r2SCAN+D4 gives the P_{O} defect in Ba2SrSeO6 (Fm-3m, #225) (1 out of 24) a net spin magnetic moment per cell of 1 μ_B and a highest spin magnetic moment among all atomic sites of 0.348 μ_B.
r2SCAN-L predicts that the Sb_{P} defect (site 2 of 2) in Cu3P2O8 (R3, #146) (1 out of 4) (remark: not the ground state; doubtful: the moment doesn't fit the electron count, so bands are partly filled on this k-mesh) has a net spin magnetic moment per cell of 2.912 μ_B and a highest spin magnetic moment among all atomic sites of 0.581 μ_B.
HISS predicts that the Br_{O} defect (6-fold site) in tetragonal STO (1 out of 24) (remark: doubtful) has a net spin magnetic moment per cell of 0.500 μ_B and a highest spin magnetic moment among all atomic sites of 0.056 μ_B.
TM gives a neutral Te vacancy in Mg2CdTeO6 (R3) (40-atom cell) a net spin magnetic moment per cell of 6 μ_B and a highest spin magnetic moment among all atomic sites of 0.700 μ_B.
PBEsol gives the Fe_{Mn} defect in cesium tetrachloromanganate(II) (C2/m, #12) (1 out of 4) a net spin magnetic moment per cell of 0.997 μ_B and a highest spin magnetic moment among all atomic sites of 4.333 μ_B.
mBEEF gives the Pt_{Cu} defect in chalcopyrite CuBSe2 (1 out of 10) a net spin magnetic moment per cell of 0.927 μ_B and a highest spin magnetic moment among all atomic sites of 0.366 μ_B.
r²SCAN predicts that the V_{N}^× defect (3-fold site) in BSiPN4 (R3, #146) (56-atom supercell) has a net spin magnetic moment per cell of 1 μ_B and a highest spin magnetic moment among all atomic sites of 0.111 μ_B.
r²SCAN gives a neutral Hf vacancy (site 1 of 2) in Hf3ZrO8 (I-42m) (24-atom cell) a net spin magnetic moment per cell of 4 μ_B and a highest spin magnetic moment among all atomic sites of 0.744 μ_B.
SCAN+rVV10 predicts that a neutral Te vacancy (next to 4 Sc) in CsSc3Cu2Te6 (C2/m) (36-atom cell) (remark: doubtful: the moment doesn't fit the electron count, so bands are partly filled on this k-mesh) has a net spin magnetic moment per cell of 1.245 μ_B and a highest spin magnetic moment among all atomic sites of 0.140 μ_B.
r²SCAN predicts that the V_{F}^× defect (next to 1 Cr and 1 Ni) in weberite Na2NiCrF7 (44-atom supercell) (remark: not the ground state) has a net spin magnetic moment per cell of 19 μ_B and a highest spin magnetic moment among all atomic sites of 2.566 μ_B.
r²SCAN gives the Sn_{Sb} defect (site 1 of 4) in ordered AlP0.125As0.375Sb0.5 (R3m, #160) (Sn doping level: 8.33%) (remark: doubtful) a net spin magnetic moment per cell of 0.293 μ_B and a highest spin magnetic moment among all atomic sites of 0.041 μ_B.
r²SCAN gives the Te_{Sb} defect in Ca4Sb2S (I-42d, #122) (1 out of 8) a net spin magnetic moment per cell of 1 μ_B and a highest spin magnetic moment among all atomic sites of 0.075 μ_B.